Formula; Space group; Method; Remark; Formation energy [eV per atom]
Pb4CdSeS2Te2; C2/m; HSE06; -; -0.50
rhombohedral Ge9C; R3m; LDA; doubtful: it includes the strain energy of another functional's geometry; 0.30
rhombohedral Sn2Se3; R-3m; rVV10; -; -0.37
GeSiC; I-4m2; OFR2; doubtful: it includes the strain energy of another functional's geometry; 0.31
tetragonal TaZrSi; P4/nmm; PET-MAD-S 1.6 (machine-learned potential); -; -0.75
tetragonal IrMgGe; P4/nmm; MACE-MPA-0 (machine-learned potential); -; -0.47
rhombohedral LuNaO2; R-3m; HSE06; doubtful: it includes the strain energy of another functional's geometry; -2.92
YNiP2; I-4m2; MACE-MPA-0 (machine-learned potential); -; -1.04
Ta7V6; R-3m; BEEF-vdW; doubtful: it includes the strain energy of another functional's geometry; -0.04
monoclinic AuCaSrO2Cl; P2/m; LDA; doubtful: it includes the strain energy of another functional's geometry; -2.36
monoclinic Cr3Mo2C2; C2/m; HSE06; -; 0.38
monoclinic Ni2Co2Ir4Al3Sc5; Pm; HSE06; doubtful: it includes the strain energy of another functional's geometry; -0.94
monoclinic Si2GeC2; Cm; r²SCAN; -; 0.08
tetragonal InHfSc2; P4/mmm; r2SCAN+SOC; -; -0.29
rhombohedral Cu3ZnMnZr; R3m; r²SCAN; -; -0.19
monoclinic ordered In0.75Al0.125Ga0.125As0.25Sb0.75; Cm; N12; -; -0.06